Crystal	System	Theory	Remark	Result
gas-phase abstraction reaction of F atoms with AlH(CH3)2 to give AlH(CH2)(CH3) and HF	-	transition-state theory with Eckart tunneling on ωB97M-V//ωB97X-D3(BJ)	in ωB97M-V at 300 °C it's limited by collisions, so only an upper bound; overstated, as the saddle lies below the reactants; the pair may be trapped as a complex	log10 of the rate constant in cm³ molecule⁻¹ s⁻¹ (100 °C, high-pressure limit) -9.2; log10 of the rate constant in cm³ molecule⁻¹ s⁻¹ (200 °C, high-pressure limit) -9.2; log10 of the rate constant in cm³ molecule⁻¹ s⁻¹ (300 °C, high-pressure limit) -9.1; log10 of the rate constant in cm³ molecule⁻¹ s⁻¹ (400 °C, high-pressure limit) -9.1
the gas-phase silylation Zr(N(CH3)2)4 + SiH4 → Zr(N(CH3)2)3(SiH3) + HN(CH3)2	-	transition-state theory with Eckart tunneling on ωB97M-V//ωB97X-D3(BJ)	not checked against measurements	log10 of the rate constant in cm³ molecule⁻¹ s⁻¹ (100 °C, high-pressure limit) -28.4; log10 of the rate constant in cm³ molecule⁻¹ s⁻¹ (200 °C, high-pressure limit) -25.2; log10 of the rate constant in cm³ molecule⁻¹ s⁻¹ (300 °C, high-pressure limit) -23.0; log10 of the rate constant in cm³ molecule⁻¹ s⁻¹ (400 °C, high-pressure limit) -21.4
insertion channel of the gas-phase SiCl2 + Ti(CH3)Cl3 reaction leading to Ti(SiCl2CH3)Cl3	-	transition-state theory with Eckart tunneling on ωB97M-V//ωB97X-D3(BJ)	this method missed its lab check on rates; may be far slower at low pressure	log10 of the rate constant in cm³ molecule⁻¹ s⁻¹ (100 °C, high-pressure limit) -14.8; log10 of the rate constant in cm³ molecule⁻¹ s⁻¹ (200 °C, high-pressure limit) -14.8; log10 of the rate constant in cm³ molecule⁻¹ s⁻¹ (300 °C, high-pressure limit) -14.7; log10 of the rate constant in cm³ molecule⁻¹ s⁻¹ (400 °C, high-pressure limit) -14.7
oxidative addition reaction Ru(dmbd)(CO)2 + PH3 → RuH(dmbd)(PH2)(CO)2 in the gas phase	dmbd: 2,3-dimethylbutadiene	transition-state theory with Eckart tunneling on PW6B95-D3(BJ)//ωB97X-D3(BJ)	the same calculation in ωB97M-V missed its lab check on rates; a lower saddle may exist; overstated, as the saddle lies below the reactants; may be far slower at low pressure; the pair may be trapped as a complex	log10 of the rate constant in cm³ molecule⁻¹ s⁻¹ (100 °C, high-pressure limit) -10.2; log10 of the rate constant in cm³ molecule⁻¹ s⁻¹ (200 °C, high-pressure limit) -11.0; log10 of the rate constant in cm³ molecule⁻¹ s⁻¹ (300 °C, high-pressure limit) -11.5; log10 of the rate constant in cm³ molecule⁻¹ s⁻¹ (400 °C, high-pressure limit) -11.8
gas-phase insertion MoCp2Cl2 + SiF2 → Mo(SiClF2)Cp2Cl	-	transition-state theory with Eckart tunneling on ωB97M-V//ωB97X-D3(BJ)	this method missed its lab check on rates; spin-contaminated; may be far slower at low pressure	log10 of the rate constant in cm³ molecule⁻¹ s⁻¹ (100 °C, high-pressure limit) -21.5; log10 of the rate constant in cm³ molecule⁻¹ s⁻¹ (200 °C, high-pressure limit) -20.3; log10 of the rate constant in cm³ molecule⁻¹ s⁻¹ (300 °C, high-pressure limit) -19.5; log10 of the rate constant in cm³ molecule⁻¹ s⁻¹ (400 °C, high-pressure limit) -18.9
gas-phase ligand exchange Rh(acac)(cod) + Al(CH3)2Cl → Rh(cod)Cl + Al(acac)(CH3)2	acac: acetylacetonate, cod: 1,5-cyclooctadiene	transition-state theory with Eckart tunneling on PBE0-D3(BJ)//ωB97X-D3(BJ)	not checked against measurements; overstated, as the saddle lies below the reactants	log10 of the rate constant in cm³ molecule⁻¹ s⁻¹ (100 °C, high-pressure limit) -12.1; log10 of the rate constant in cm³ molecule⁻¹ s⁻¹ (200 °C, high-pressure limit) -13.0; log10 of the rate constant in cm³ molecule⁻¹ s⁻¹ (300 °C, high-pressure limit) -13.6; log10 of the rate constant in cm³ molecule⁻¹ s⁻¹ (400 °C, high-pressure limit) -13.9
gas-phase protolysis Ni(CH2CHCH2)Cp + CH3CH2OH → Ni(CH3CH2O)Cp + CH3CHCH2	-	transition-state theory with Eckart tunneling on ωB97M-V//ωB97X-D3(BJ)	this method missed its lab check on rates; needs a change of spin, so may be far slower; another path, which needs no crossing of spins, may set the rate	log10 of the rate constant in cm³ molecule⁻¹ s⁻¹ (100 °C, triplet path, high-pressure limit) -21.8; log10 of the rate constant in cm³ molecule⁻¹ s⁻¹ (200 °C, triplet path, high-pressure limit) -20.3; log10 of the rate constant in cm³ molecule⁻¹ s⁻¹ (300 °C, triplet path, high-pressure limit) -19.2; log10 of the rate constant in cm³ molecule⁻¹ s⁻¹ (400 °C, triplet path, high-pressure limit) -18.4
reaction of RuCl3F with HF to form RuCl2F2 and HCl in the gas phase	-	transition-state theory with Eckart tunneling on PBE0-D3(BJ)//ωB97X-D3(BJ)	the same calculation in ωB97M-V missed its lab check on rates; a ground state's spin is unsure; needs a change of spin, so may be far slower; another path, which needs no crossing of spins, may set the rate	log10 of the rate constant in cm³ molecule⁻¹ s⁻¹ (100 °C, quintet path, high-pressure limit) -15.1; log10 of the rate constant in cm³ molecule⁻¹ s⁻¹ (200 °C, quintet path, high-pressure limit) -14.5; log10 of the rate constant in cm³ molecule⁻¹ s⁻¹ (300 °C, quintet path, high-pressure limit) -14.1; log10 of the rate constant in cm³ molecule⁻¹ s⁻¹ (400 °C, quintet path, high-pressure limit) -13.8